First-principles data

At the DD-PBE0 on HSE06 geometries level, a Nb–Sc defect pair (Nb_Hf–Sc_Hf) in baddeleyite-type hafnium dioxide (charge -1, spin 1/2, about C1 symmetry, nucleus: Nb with 7 O at 1.96 to 2.28 Å, part of the defect and with the most spin) (remark: transition-metal guests' couplings missed their lab check; the orbital term is left out, and may be large) shows an anisotropic hyperfine constant b of ⁹³Nb (A∥ = a + 2b) of 112 MHz. According to PBEsol on HSE06 geometries, Nb on Zr's site next to interstitial F in monoclinic ZrO2 (P21/c) (charge -2, spin 1, about C1 symmetry, nucleus: Nb with 7 O at 2.07 to 2.35 Å, part of the defect and with the most spin) (remark: transition-metal guests' couplings missed their lab check; the orbital term is left out, and may be large) has an anisotropic hyperfine constant b of ⁹³Nb (A∥ = a + 2b) of 16.1 MHz.